DFT results

| Compound | Symmetry | Case | Method | Remark | Substitution energy E$_{sub}$ [eV] |
|---|---|---|---|---|---|
| Ga3 In2 N5 | I$\bar{4}$m2 | P-on-N substitution (site 2 of 3), substituted fraction x = 1/25 | HSE06 | doubtful: it includes the strain energy of another functional's geometry | 1.15 |
| 4H-SiC | P6$_3$mc | Sn-on-C substitution (site 2 of 2), substituted fraction x = 1/36 | r2SCAN+D3(BJ)-ATM | doubtful: the cell isn't fully relaxed | 8.66 |